Calculated properties

## W2S3Se (Cm), As substituting for S (site 3 of 3), 1 in 18
r2SCAN+D3(BJ) results
unit-cell edge length a: 12.57 Å
unit-cell parameter b: 3.217 Å
lattice constant c: 5.568 Å
mean dopant–neighbour distance over the 3 closest atoms: 2.528 Å
relative change in volume per atom: -0.234 %

## Sr₂HfO₄ (Pbam, orthorhombic)
PBE0@PBE results
calculated band gap: 5.85 eV